| Formula | Space group | Method | Result |
|---|---|---|---|
| Pd2CuSn4 intermetallic | No. 166 | PBEsol | bulk elastic modulus 96 GPa |
| Mg3Cu2Cd2P4 | P-3m1 | PET-OMat-S (machine-learned potential) | E_form -0.29 eV atom⁻¹ |